Simulation summary

Calculations on SbEt3 adsorbed on α-cristobalite SiO2(101) with 4.9 single silanols per nm² (coverage 0.61 per nm², intact) with HSE06-D3//r2SCAN+rVV10 (remark: the same calculation in r2SCAN+rVV10 missed its lab check) yield an adsorption energy (negative if bound) of -0.81 eV.